r2SCAN-D4/SMD//B3LYP-D4 predicts that the aqueous cleavage of the B-N bond of B(OH)2-NHBH2 (a cluster model of boron nitride) by HF with H3O⁺ (3 further explicit waters, etchant at 1 mol/L, its parts already together, associative path) (remark: this method missed its lab check) has a Gibbs energy of activation at 25 °C taken as the largest increase from the reactants or any preceding minimum of 56.9 kJ mol⁻¹ and a log10 of the pseudo-first-order Eyring rate constant per bond in s⁻¹ at 25 °C and 1 mol/L preassociated etchant of 2.8. DFT-LDA predicts that an anatase cell of 8 TiO$_{2}$ units in which erbium replaces 2 of the titanium atoms and 1 oxygen atom is missing (lowest arrangement found, stress-free) (remark: the same calculation in r2SCAN+rVV10 missed its lab check; the anatase cell is probably only metastable; the anatase cell is partly reconstructed; these methods wrongly put other TiO2 phases below rutile) has an E$_{rel}$ (rutile reference) of -74.7 meV per formula unit.